Ru3Ti2Zr [P4/mmm]; PBEsol; K0: 219 GPa
NbLuS4 [P2/c]; PBEsol; K0: 80 GPa
Ni2CuAl [P4/mmm]; SevenNet-l3i5 (machine-learned potential); K0: 176 GPa
InGa3Sb3As [Pm]; MACE-MPA-0+D3(BJ) (machine-learned potential); K0: 55 GPa
Sn2CdI4Br2 [C2/m]; rVV10; K0: 18 GPa
Ba8Ge2AsP [I4/mmm]; HSE06; K0: 26 GPa
B2NP [Pmc2_1]; PET-MAD-S 1.6+D3(BJ) (machine-learned potential); K0: 226 GPa
Zn5MgSe6 [Pmm2]; PBEsol; K0: 62 GPa
Rb3ClBr2 [P-3m1]; MACE-MPA-0 (machine-learned potential); K0: 12 GPa
WMoPt2 [P4/mmm]; PET-OMat-S (machine-learned potential); K0: 270 GPa
ZnYSi [I4_1md]; HISS; K0: 94 GPa
Cd3PbSe2Te2 [Cm]; r²SCAN; K0: 56 GPa
InVF3 [Pm-3m]; PET-OMat-S (machine-learned potential); K0: 64 GPa
ZnCaGe [P4/nmm]; PET-OMAD-S (machine-learned potential); K0: 58 GPa
La3As2S [Immm]; SevenNet-0 (machine-learned potential); K0: 68 GPa
Cu2TaZr3Hf2 [I4mm]; PET-OMat-S (machine-learned potential); K0: 113 GPa
antiperovskite Mg3NAs [Pm-3m]; PBEsol; K0: 92 GPa
Ga2Mn2La [I4/mmm]; HSE06 (remark: not the ground state); K0: 66 GPa
In2SSe2 [Cc]; PBEsol; K0: 24 GPa
ZnMg4O5 [I4/m]; PET-MAD-S 1.6 (machine-learned potential); K0: 162 GPa
BaAs2P [C2/m]; PET-OMAD-S (machine-learned potential); K0: 40 GPa
PdNb2Te6 [C2/m]; rVV10; K0: 34 GPa
Ga2Si4O11 [P-1]; MACE-MPA-0+D3(BJ) (machine-learned potential); K0: 69 GPa
InAlAg2 [R3m]; PET-MAD-S 1.6 (machine-learned potential); K0: 67 GPa
Mo3ZrCN3 [P3m1]; PBEsol; K0: 335 GPa
MgHgZn2Te2Se2 [C2]; PBEsol; K0: 49 GPa
SnCu2Ni [Amm2]; PBEsol; K0: 150 GPa
Cu2Si [Fm-3m]; WC; K0: 122 GPa
Zr2RuRh [Fm-3m]; PBEsol; K0: 189 GPa
Ta2BaO6 [P-31m]; LDA; K0: 103 GPa
W2TaS4 [C2/m]; HSE06; K0: 153 GPa
Ga2LaBaO6 [Fm-3m]; HSE06; K0: 167 GPa